DFT (PBEsol) run on Zr4Ni7Ge6 in Im-3m, #229, substitutional Sb on the Ge site (Sb(Ge)), sublattice concentration 1/12 finished: substitution energy E_sub = 0.63 eV
PET-MAD-S 1.6 (machine-learned potential) run on AuCuSn2 in P3m1, #156, substitutional As on the Sn site (As(Sn)) (site 4 of 8), sublattice concentration 1/24 finished: substitution energy E_sub = 0.34 eV
hybrid DFT (HSE06) run on spinel GeCu2O4, substitutional P on the O site (P(O)), sublattice concentration 1/16 (remark: doubtful: it includes the strain energy of another functional's geometry) finished: substitution energy E_sub = 5.00 eV
DFT (PBEsol) run on cubic Laves phase lanthanum dialuminide in Fd-3m, #227, substitutional Pb on the Al site (Pb(Al)), sublattice concentration 1/32 finished: substitution energy E_sub = 0.40 eV
r2SCAN+SOC run on ordered Cd0.25Hg0.75Te in P-4m2, #115, substitutional Au on the Hg site (Au(Hg)) (site 2 of 2), sublattice concentration 1/12 (remark: doubtful: it includes the strain energy of another functional's geometry) finished: substitution energy E_sub = 0.63 eV
DFT (r2SCAN) run on BaCaMgAu2 in I-4m2, #119, substitutional Cd on the Mg site (Cd(Mg)), sublattice concentration 1/5 finished: substitution energy E_sub = -0.18 eV
DFT (LDA) run on ordered Ge0.75Si0.25 in C2, #5, substitutional Al on the Si site (Al(Si)) (next to 3 Ge and 1 Si), sublattice concentration 1/6 (remark: doubtful: it includes the strain energy of another functional's geometry) finished: substitution energy E_sub = 0.46 eV
r2SCAN+rVV10+SOC run on Ba2Au3Si in Pmm2, #25, substitutional Zn on the Au site (Zn(Au)) (next to 2 Si), sublattice concentration 1/12 (remark: doubtful: it includes the strain energy of another functional's geometry) finished: substitution energy E_sub = 0.61 eV
SCAN+rVV10 run on CsK4CuO2Se in P4/mmm, #123, substitutional As on the O site (As(O)), sublattice concentration 1/8 (remark: doubtful: it includes the strain energy of another functional's geometry) finished: substitution energy E_sub = 4.38 eV
hybrid DFT (HSE06) run on Ta4Al5 in I4/mmm, #139, substitutional Zn on the Al site (Zn(Al)) (next to 8 Al and 4 Ta), sublattice concentration 1/15 finished: substitution energy E_sub = 0.11 eV
r2SCAN+rVV10 run on TaRh4Al5 in P4/mmm, #123, substitutional Co on the Al site (Co(Al)) (site 1 of 3), sublattice concentration 1/20 finished: substitution energy E_sub = 2.22 eV
hybrid DFT (HSE06) run on La2Rh4AgAs3 in C222, #21, substitutional Pd on the Rh site (Pd(Rh)) (site 2 of 3), sublattice concentration 1/12 finished: substitution energy E_sub = 0.53 eV
DFT (PBEsol) run on ordered In0.5Al0.5P in I-42d, #122, substitutional Cd on the In site (Cd(In)), sublattice concentration 1/8 finished: substitution energy E_sub = 1.14 eV
DFT (r2SCAN) run on Cr3Si-type triniobium aluminide, substitutional Be on the Al site (Be(Al)), sublattice concentration 1/8 finished: substitution energy E_sub = 1.31 eV
hybrid DFT (HSE06) run on tungsten diphosphide in C2/m, #12, substitutional Si on the P site (Si(P)) (8-fold site), sublattice concentration 1/24 finished: substitution energy E_sub = 0.25 eV
PET-OMAD-S (machine-learned potential) run on Sr5Ag2In in Fmmm, #69, substitutional La on the Sr site (La(Sr)) (9-fold site), sublattice concentration 1/20 finished: substitution energy E_sub = 0.29 eV
hybrid DFT (HSE06) run on BaZn2Ga6 in P4/mmm, #123, substitutional Al on the Ga site (Al(Ga)) (10-fold site), sublattice concentration 1/24 finished: substitution energy E_sub = -0.07 eV
HSE06+D3(BJ) run on Hf3Ta2S3Se7 in P3m1, #156, substitutional Sb on the Se site (Sb(Se)) (site 4 of 7), sublattice concentration 1/21 finished: substitution energy E_sub = 2.84 eV
DFT (PBEsol) run on B20 nickel monosilicide, substitutional Pd on the Si site (Pd(Si)), sublattice concentration 1/16 finished: substitution energy E_sub = -1.39 eV
hybrid DFT (HSE06) run on Y3AsTe2 in P-3m1, La substituting for Y (next to 3 As and 3 Te), 1 in 12 (remark: doubtful: it includes the strain energy of another functional's geometry) finished: substitution energy E_sub = -0.25 eV
MS-B86bl run on Sn3PtS3Se5 in P3m1, #156, substitutional Zr on the Pt site (Zr(Pt)), sublattice concentration 1/4 (remark: doubtful: it includes the strain energy of another functional's geometry) finished: substitution energy E_sub = -2.76 eV
r2SCAN+rVV10 run on palladium pyrophosphate in C2/c, #15, substitutional Cu on the Pd site (Cu(Pd)) (site 2 of 2), sublattice concentration 1/8 (remark: doubtful: it includes the strain energy of another functional's geometry) finished: substitution energy E_sub = -1.04 eV
DFT (r2SCAN) run on AlB2-type zirconium diboride, substitutional Ru on the Zr site (Ru(Zr)), sublattice concentration 1/8 finished: substitution energy E_sub = 4.16 eV
DFT (r2SCAN) run on ordered Sn0.25Ge0.75Se2 in C2, #5, substitutional P on the Se site (P(Se)) (site 4 of 4), sublattice concentration 1/24 finished: substitution energy E_sub = 1.61 eV